[GGA-PBEsol] Ba2Sc2O5 (space group P4/mmm), (210) face: γ_surf = 0.8 J/m^2
[r2SCAN+rVV10] Mg3HgSe4 (space group I-42m), (001) surface: γ_surf = 0.6 J/m^2
[r²SCAN] NiCoO2 (space group C2/m), (010) surface: γ_surf = 1.4 J/m^2
[r2SCAN+rVV10] Fr2Sr2Ta3O10 (space group I4/mmm), (001) face: γ_surf = 0.1 J/m^2
[r2SCAN+D4] CdTe3 (space group P-3m1), (11-23) face (remark: perhaps lowered by a distortion): γ_surf = 0.0 J/m^2
[r²SCAN] Hf2O3S (space group Pcca), (010) face: γ_surf = 0.4 J/m^2
[r²SCAN] MgTi8O6 (space group P2/m), (001) face: γ_surf = 1.3 J/m^2
[r²SCAN] Tl5Ir3O14 (space group R-3m), (10-14) face: γ_surf = 1.2 J/m^2
[r²SCAN] TiTa2 (space group P42/mnm), (001) surface: γ_surf = 2.5 J/m^2
[r²SCAN] ZrMnZn4 (space group F-43m), (311) face: γ_surf = 1.3 J/m^2
[GGA-PBEsol] Ta6NbVP8 (space group Pmm2), (212) surface: γ_surf = 2.5 J/m^2
[r2SCAN+rVV10] Li2Ca6Mg3ZrS12 (space group C2/m), (132) face: γ_surf = 0.6 J/m^2